DFT results

YSc₃S₆ (P2₁/m, No. 11) was studied in r²SCAN, where its bulk modulus equals 82 GPa.
CuZn(SeO₃)₂ (P2₁/c, No. 14) was studied in r²SCAN, where its bulk modulus equals 64 GPa.
Within r2SCAN+rVV10, ZrGeTeSe₃ (Cmc2₁, No. 36) is found to have a bulk modulus of 27 GPa.
Within r²SCAN, Ni₅ZnAl₄ (P4/mmm, No. 123) is found to have a bulk modulus of 176 GPa.
Within r²SCAN, AlTi₄N₂S (P6̄m2, No. 187) is found to have a bulk modulus of 173 GPa.
TaNb₂Au (Cmmm, No. 65) was studied in r²SCAN, where its bulk modulus equals 187 GPa.
MgPd₆Sb₂ (C2/m, No. 12) was studied in r²SCAN, where its bulk modulus equals 135 GPa.
Y₄Bi₂AsS (P2/m, No. 10) was studied in r2SCAN+rVV10, where its bulk modulus equals 73 GPa.
Within r2SCAN+U, cobalt antimonate (P3̄1m, No. 162) is found to have a bulk modulus of 144 GPa.
SmCo2Ge2 (I4/mmm) was studied in r²SCAN, where its bulk modulus equals 118 GPa.
Within r²SCAN, Ca3Al2N4 (P21/c) is found to have a bulk modulus of 113 GPa.
Ti₄GeAs₇ (Pm, No. 6) was studied in r²SCAN, where its bulk modulus equals 118 GPa.